DFT results

TiN(100) (clean surface), reaction InMe3 → InMe2* + Me* (InMe3 = trimethylindium) at a full inhibitor layer of aniline (bound by aniline → C6H6N* + ½ H2; 4.5 per nm²), less one molecule per cell,, slab cell with a surface area of 1.78 nm²
functional: r2SCAN+rVV10
remark: its electronic state is in doubt
Bader charge of the reacting In atom at the transition state: 0.96 e
Bader charge of the reacting C atom at the transition state: -0.56 e